formula; space group; system; method; remark; result; measured
gas-phase dissociative electron attachment e⁻ + InMeBr → InBr⁻ + CH3; -; -; ωB97M-V//ωB97X-D3(BJ); not checked against measurements; thermochemical threshold energy at 0 K 0.10 eV; -
reaction Al(CH3CH(CH2)CH3)3I* → Al(CH3CH(CH2)CH3)2I* + CH3CH(CH2)CH3* on Al-terminated θ-CuAl2(001); -; -; harmonic transition-state theory on RPBE//rev-vdW-DF2; only an estimate, as no saddle converged; "log10 of the forward rate constant in s⁻¹ (200 °C) 10.8; log10 of the forward rate constant in s⁻¹ (300 °C) 11.2; log10 of the forward rate constant in s⁻¹ (400 °C) 11.5; log10 of the backward rate constant in s⁻¹ (300 °C, per site at unit coverages) 6.1"; -
gas-phase reaction GaMe(NH2)2 → Ga(NH2)2 + Me; -; -; a collision-limit estimate on CCSD(T)//PBE0-D3(BJ); "not checked against measurements; a structure keeps a stray imaginary mode"; "log10 of an upper bound on the high-pressure rate constant in s⁻¹ (200 °C) -19.3; log10 of an upper bound on the high-pressure rate constant in s⁻¹ (300 °C) -12.9; log10 of an upper bound on the high-pressure rate constant in s⁻¹ (400 °C) -8.4"; -
bare Mo(110); -; "reaction Si(OH)(OtBu)3 → C12H27O4Si* + H* (by O-H scission; Si(OH)(OtBu)3 = tris(tert-butoxy)(hydroxy)silane), 1.12 nm² cell"; r2SCAN+rVV10; "this method missed its lab check on barriers; crowded by its periodic images"; transition-state energy (relative to the separated reactants) -1.59 eV; -
ceria (cerium(IV) oxide); -; C_i center; r2SCAN with HSE06 band edges; "r2SCAN misplaces the host's 4f levels; a lower state may be missing; the host's gap may be too narrow; the carriers probably lie mostly on the host's atoms"; "transition level above valence band (+4/+3) 2.32 eV; transition level below conduction band (+4/+3) 1.31 eV"; -
gaseous CrO(OH); -; name: hydroxooxochromium; ωB97X-D3(BJ); -; "harmonic wavenumber (mode 1 of 6 in ascending order) 163 cm-1; harmonic wavenumber (mode 2 of 6 in ascending order) 417 cm-1; harmonic wavenumber (mode 3 of 6 in ascending order) 513 cm-1; harmonic wavenumber (mode 4 of 6 in ascending order) 740 cm-1; harmonic wavenumber (mode 5 of 6 in ascending order) 1036 cm-1; harmonic wavenumber (mode 6 of 6 in ascending order) 3970 cm-1"; -
GaN (gallium(III) nitride); -; Mn_Ga center, spin magnetic moments of 4 and 5 μB in charge states 0 and -1, respectively; HISS; this method missed its lab check; "transition level above valence band (0/-1) 1.68 eV; transition level below conduction band (0/-1) 2.37 eV"; GaN (P63mc): defect level above the valence band 1.8 eV (for Mn, acceptor ionization energy), defect level below the conduction band 1.9 eV (film, for Mn, acceptor, optical absorption threshold)
Si–O bond cleavage in Si(OH)3-OZr(OH)3 (zirconium silicate cluster model) by HF2⁻ in aqueous solution; -; plus 3 explicit H2O, etchant conc. 1 M, proceeding associatively; ωB97M-V/SMD//B3LYP-D4; "this method missed its lab check; includes the metal's uptake of water; the metal may hold too few waters; forms with a further bridge, which can be much lower, were left out"; "Gibbs energy of the reactant complex relative to the separated reactants (25 °C) -47.4 kJ/mol; Gibbs energy of the first transition state relative to the separated reactants (Si-F forms, 25 °C) -15.2 kJ/mol; Gibbs energy of the first intermediate relative to the separated reactants (adduct, 25 °C) -21.3 kJ/mol; Gibbs energy of the second transition state relative to the separated reactants (H transfer, 25 °C) -1.6 kJ/mol; Gibbs energy of the second intermediate relative to the separated reactants (adduct, 25 °C) -22.8 kJ/mol; Gibbs energy of the third transition state relative to the separated reactants (Si-O breaks, 25 °C) -20.5 kJ/mol"; -
the gas-phase dissociative electron attachment e⁻ + Ir(Me-amd) → Ir⁻ + Me-amd; -; Me-amd: N,N'-dimethylacetamidinato; ωB97M-V//ωB97X-D3(BJ); not checked against measurements; thermochemical threshold energy at 0 K 1.53 eV; -
a-Si3N4 slab terminated by NH2 (4.3 nm⁻²) and NH (4.3 nm⁻²); -; dicarbonyl(methylcyclopentadienyl)(nitrosyl)molybdenum adsorbed, 1.16 nm² periodic slab, gas held at 10 Pa; transition-state theory on HSE06-D3(BJ)//r2SCAN+rVV10; "not checked against measurements; one patch of a glass that a learned potential made; the slab has a lower form"; log10 of the equilibrium fractional coverage by the intact molecule, ignoring reactions (250 °C) -5.3; -
cubic Ta (tantalum metal); Im-3m; Y_Ta center; DFT (r2SCAN); -; "relaxation volume (216-site supercell) 8.8 Å³; distance from the defect atom to the nearest Ta atom 2.98 Å; Bader charge of the Y defect atom 1.18 e"; -
silicon adlayer on silicon-terminated Mo3Si(110); -; 1.35 nm² surface supercell; optB88-vdW//rev-vdW-DF2; "not checked against measurements; at best metastable in rev-vdW-DF2"; mean formation energy per adsorbate (20.7 per nm², against SiH4(g) and H2(g)) 0.13 eV; -
Si nitride Si-N scission by HF (Si(NH2)2(OH)-NHSiH3 cluster, aqueous phase); -; plus 3 explicit H2O, etchant conc. 1 M, proceeding associatively; PBE0-D3(BJ)/SMD//B3LYP-D4; "this method missed its lab check; in ωB97M-V/SMD it lies below a neighboring minimum, so is no barrier from that side"; "Gibbs energy of the second transition state relative to the separated reactants (H transfer, 25 °C) -7.9 kJ/mol; Gibbs energy of the fifth transition state relative to the separated reactants (H transfer, 25 °C) -24.0 kJ/mol; Gibbs energy of the seventh transition state relative to the separated reactants (Si-N breaks, 25 °C) -10.6 kJ/mol"; -
reaction RuO(Cp)* → Ru(Cp)* + O* on Ru(10-11); -; -; harmonic transition-state theory on r2SCAN+rVV10//rev-vdW-DF2; the same calculation in rev-vdW-DF2 missed its lab check on barriers; "log10 of the forward rate constant in s⁻¹ (200 °C) 10.7; log10 of the forward rate constant in s⁻¹ (300 °C) 11.1; log10 of the forward rate constant in s⁻¹ (400 °C) 11.3; log10 of the backward rate constant in s⁻¹ (300 °C, per site at unit coverages) 6.1"; -
Rh(Me-amd) adsorbed on Rh(111); -; Me-amd: N,N'-dimethylacetamidinate; optB88-vdW//rev-vdW-DF2; the same calculation in rev-vdW-DF2 missed its lab check; formation energy (against Rh(s), CH4(g), NH3(g) and H2(g)) 4.28 eV; -
orthorhombic Si2N2O (disilicon dinitride oxide); Cmc21; nearest-neighbor P_Si–H_i pair, charge +1, spin 1/2, about C1 symmetry, nucleus: P with 1 O at 1.55 Å and 3 N at 1.64 Å, part of the defect, 3.09 Å from the atom with the most spin; PBEsol on HSE06 geometries; this charge is never the stable one; net spin on the atom (in its Voronoi cell) 0.001 electrons; -
single Cu adatom on the Cu_0.75W_0.25 surface alloy on Cu(100) (alloyed in the top layer only); -; -; transition-state theory on PBEsol; "not checked against measurements; a lower route may have been missed; the added element's arrangement is assumed; the prefactor is assumed, and may be tenfold off"; "rate per path of exchange with a surface atom (25 °C) 19000 s⁻¹; rate per path of exchange with a surface atom (100 °C) 900000 s⁻¹; rate per path of exchange with a surface atom (250 °C) 7.1e+07 s⁻¹; rate per path of exchange with a surface atom (400 °C) 8e+08 s⁻¹"; -
NbGa3; I4/mmm; r2SCAN structure; LAK + Boltzmann transport with a constant relaxation time; the same calculation in r2SCAN missed its lab check on Hall coefficients for a constant mean free path; "ordinary weak-field Hall coefficient at 295 K (negative if electron-like) (field along a) -30.7 ×10⁻¹⁰ m³/C; ordinary weak-field Hall coefficient at 295 K (negative if electron-like) (field along c) 65.0 ×10⁻¹⁰ m³/C; ordinary weak-field Hall coefficient at 295 K (negative if electron-like) (averaged over directions) 1.20 ×10⁻¹⁰ m³/C"; -
amorphous SiO2 with 4.1 OH/nm²; -; "band of the bend of OH bonded to Si (mixed with the motion of the slab's own bonds; Si-O stretch of OH bonded to Si; the 3rd highest in wavenumber of 4 such; one mode per cell) at the reacting site before the step O-H* + SiMe3(NMe2) → O-SiMe2(NMe2)* + CH4, 1.5 nm² supercell"; DFT-PBEsol; "not checked against measurements; one small patch, and a learned potential made the glass; less sure, as it couples to atoms that were held"; infrared intensity (per cell, field normal to the surface) 55 km/mol; -
gas-phase reaction AlH(CH3)Cl → AlCl + CH4; -; -; rev-vdW-DF2//PBE0-D3(BJ); not checked against measurements; reaction enthalpy at 298 K 48.8 kJ/mol; -
supported Cu_6 cluster on the θ-TaN(0001) surface with a complete NH layer in the next N positions; -; most stable configuration found, no reaction with the surface; RPBE; "the same calculation in r2SCAN+rVV10 missed its lab check; a lower flat form between the capping groups may have been missed; an idealized termination"; "binding energy per atom against isolated adatoms (positive if bound) 0.88 eV; energy to detach one atom as an isolated adatom 0.85 eV; energy per atom relative to the bulk metal 1.33 eV; binding energy per atom against free atoms (positive if bound) 1.71 eV; energy to split into adsorbed clusters of 4 and 2 atoms 1.94 eV; energy to split into adsorbed clusters of 3 and 3 atoms 1.10 eV"; -
P42/nmc tetragonal ZrO2:(La,H), La on 6.25% of cation sites, H on 3.12% of anion sites; -; σ = 0, single SQS configuration, Zr30La2O62H2; DFT (LDA); not checked against measurements; mean optical permittivity 5.59; -
amorphous In-Ga-O with In:Ga = 1:1; -; "Ga atom (bonded to 4 O; 3.54 Å from the defect) at interstitial H (charge -1; as H on metal; nearest metals In at 1.9 Å, In at 2.0 Å, Ga at 2.6 Å, In at 2.9 Å and Ga at 3.4 Å)"; DFT (r2SCAN); "not checked against measurements; a learned potential made the glass; usually not the lowest form at this charge; includes a lasting rearrangement of the glass; without the cell's charged background, about 0.2 eV higher per unit of positive charge; with the core hole its sign may differ"; "initial-state Ga 1s binding-energy shift (relative to its element's mean in the defect-free film) 0.16 eV; initial-state Ga 1s binding-energy shift (relative to the same atom without the defect) 0.05 eV"; -
silylation channel of the gas-phase BCl3 + Si2H6 reaction leading to BCl2SiH3 + SiH3Cl; -; -; transition-state theory with Eckart tunneling on ωB97M-V//ωB97X-D3(BJ); not checked against measurements; "log10 of the rate constant in cm³ molecule⁻¹ s⁻¹ (100 °C, high-pressure limit) -36.1; log10 of the rate constant in cm³ molecule⁻¹ s⁻¹ (200 °C, high-pressure limit) -31.5; log10 of the rate constant in cm³ molecule⁻¹ s⁻¹ (300 °C, high-pressure limit) -28.5; log10 of the rate constant in cm³ molecule⁻¹ s⁻¹ (400 °C, high-pressure limit) -26.4"; -